BN (F-43m), Mg on B's site next to Mg on B's site, charge 0, spin 1, about C2v symmetry, nucleus: N with 4 B at 1.53 to 1.58 Å, 4.83 Å from the atom with the most spin, mean of 2 alike by r²SCAN on HSE06 geometries (remark: probably depends on the cell's size) → quadrupolar coupling constant C_Q for nitrogen-14 0.34 MHz, net unpaired spin inside the atomic Voronoi polyhedron 0.052 electrons
disilicon dinitride oxide (Cmc2₁, no. 36), cobalt atom occupying a silicon lattice site (Co(Si)), charge +1, spin 3, about C1 symmetry, nucleus: N with 2 Si at 1.75 to 1.76 Å and 1 Co at 1.91 Å, 1.91 Å from the atom with the most spin by r²SCAN on HSE06 geometries → quadrupolar coupling constant C_Q for nitrogen-14 1.90 MHz, net unpaired spin inside the atomic Voronoi polyhedron 0.691 electrons
hexagonal gallium mononitride, aluminum atom occupying a gallium lattice site adjacent to a fluorine atom occupying a nitrogen lattice site (Al(Ga)–F(N)), charge +1, spin 1/2, about Cs symmetry, nucleus: N with 4 Ga at 1.91 to 1.97 Å, 3.75 Å from the atom with the most spin, mean of 2 alike by r²SCAN on HSE06 geometries (remark: this charge is never the stable one) → quadrupolar coupling constant C_Q for nitrogen-14 0.53 MHz, net unpaired spin inside the atomic Voronoi polyhedron 0.026 electrons
wurtzite AlN (P63mc), Ga on Al's site next to Li on Al's site, charge -1, spin 1/2, about Cs symmetry, nucleus: N with 3 Al at 1.82 to 1.85 Å and 1 Li at 1.95 Å, 3.31 Å from the atom with the most spin, mean of 2 alike by PBEsol on HSE06 geometries (remark: the sign means little, as η is near 1) → quadrupolar coupling constant C_Q for nitrogen-14 -0.43 MHz